| crystal | space group | method | calculated band gap [eV] |
|---|---|---|---|
| NaGaF4 | Cmcm | HSE06@PBE | 7.30 |